## In2Al2N3As (Pmm2, #25)
r2SCAN results
ΔH_f: -0.51 eV per atom